Compound & Case & Theory & Remark & Standard Gibbs energy change (ΔG°, 25 °C) [kJ mol⁻¹] \\
\hline
aqueous conversion of [Ce(C2H3O2)2(H2O)6]²⁺ (bicapped square antiprismatic, singlet, ligand bound by 4 carboxyl O) to [Ce(C2H3O2)2(H2O)5]²⁺ (capped square antiprismatic, singlet, ligand bound by 4 carboxyl O) & balanced by liquid water; ligand, in any protonation state: acetate & ωB97M-V/SMD//B3LYP-D4 with 12 explicit outer waters and a learned potential's vibrations & not checked against measurements; unsure by about 10 kJ/mol & 1.0 \\
aqueous conversion of [Zr(C6H5O3)(OH)3(H2O)] (distorted octahedral, singlet, ligand bound by 1 carbonyl O and 1 phenolic O) to [Zr(C6H5O3)(OH)3(H2O)2] (pentagonal bipyramidal, singlet, ligand bound by 1 carbonyl O and 1 phenolic O) & balanced by liquid water; ligand, in any protonation state: maltolate & PBE0-D3(BJ)/SMD//B3LYP-D4 with no outer waters & not checked against measurements & 31.3 \\
the aqueous conversion of [TiO(C4H6O5)(H2O)4]²⁺ (distorted octahedral, singlet, ligand bound by 1 carboxyl O, protonated at alcohol O and carboxyl O ×2) to [Ti(C4H4O5)(H2O)4]²⁺ (octahedral, singlet, ligand bound by 1 alcohol O and 1 carboxyl O, protonated at carboxyl O) & balanced by liquid water; ligand, in any protonation state: L-malate & r²SCAN-D4/SMD//B3LYP-D4 with no outer waters & not checked against measurements & -25.4 \\
aqueous conversion of [Sn(C2H3O2)2(H2O)2] (distorted seesaw, singlet, ligand bound by 2 carboxyl O) to [Sn(C2H3O2)2(H2O)] (seesaw, singlet, ligand bound by 3 carboxyl O) & balanced by liquid water; ligand, in any protonation state: acetate & PBE0-D3(BJ)/SMD//B3LYP-D4 with no outer waters & not checked against measurements & -11.9 \\
aqueous conversion of [Mn(SO4)(H2O)5]⁺ (octahedral, quintet, ligand bound by 1 sulfuryl O) to [Mn(SO4)(H2O)4]⁺ (octahedral, quintet, ligand bound by 2 sulfuryl O) & balanced by liquid water; ligand, in any protonation state: sulfate & ωB97M-V/SMD//B3LYP-D4 with no outer waters & not checked against measurements & -4.1 \\
the aqueous conversion of [Zr(C2H3O3)(OH)(H2O)5]²⁺ (dodecahedral, singlet, ligand bound by 1 alcohol OH and 1 carboxyl O, protonated at coordinated alcohol O) to [Zr(C2H3O3)(OH)(H2O)4]²⁺ (pentagonal bipyramidal, singlet, ligand bound by 1 alcohol OH and 1 carboxyl O, protonated at coordinated alcohol O) & balanced by liquid water; ligand, in any protonation state: glycolate & LC-ωPBE-D3(BJ)/SMD//B3LYP-D4 with no outer waters & not checked against measurements & -13.6 \\
the aqueous conversion of [Cd(C2H3N3)2(H2O)4]²⁺ (octahedral, singlet, ligand bound by 2 ring N, protonated at ring N ×2) to [Cd(C2H3N3)2(H2O)3]²⁺ (trigonal bipyramidal, singlet, ligand bound by 2 ring N, protonated at ring N ×2) & balanced by liquid water; ligand, in any protonation state: 1,2,4-triazole & r²SCAN-D4/SMD//B3LYP-D4 with no outer waters & not checked against measurements & 14.0 \\
aqueous conversion of [Co(C2H3O2)3(H2O)3]⁻ (octahedral, quartet, ligand bound by 3 carboxyl O) to [Co(C2H3O2)3(H2O)]⁻ (octahedral, quartet, ligand bound by 5 carboxyl O) & balanced by liquid water; ligand, in any protonation state: acetate & PBE0-D3(BJ)/SMD//B3LYP-D4 with no outer waters & not checked against measurements & -11.6 \\
aqueous conversion of [WO3(C6H5O)(OH)]²⁻ (distorted trigonal bipyramidal, singlet, ligand bound by 1 phenolic O) to [WO2(C6H5O)(OH)3]²⁻ (octahedral, singlet, ligand bound by 1 phenolic O) & balanced by liquid water; ligand, in any protonation state: phenolate & LC-ωPBE-D3(BJ)/SMD//B3LYP-D4 with no outer waters & not checked against measurements & 17.1 \\
aqueous conversion of [Zr(C3H6NO3)(OH)3(H2O)2] (capped octahedral, singlet, ligand bound by 1 amine N and 1 carboxyl O, protonated at alcohol O) to [Zr(C3H6NO3)(OH)3(H2O)] (octahedral, singlet, ligand bound by 1 amine N and 1 carboxyl O, protonated at alcohol O) & balanced by liquid water; ligand, in any protonation state: L-serinate & ωB97M-V/SMD//B3LYP-D4 with 12 explicit outer waters and a learned potential's vibrations & not checked against measurements; unsure by about 10 kJ/mol & 6.0 \\
aqueous conversion of [Pt(C3H2O4)(OH)2(H2O)2] (octahedral, singlet, ligand bound by 2 carboxyl O) to [Pt(C3H3O4)(OH)3(H2O)2] (octahedral, singlet, ligand bound by 1 carboxyl O, protonated at carboxyl O) & balanced by liquid water; ligand, in any protonation state: malonate & LC-ωPBE-D3(BJ)/SMD//B3LYP-D4 with no outer waters & not checked against measurements & 21.6 \\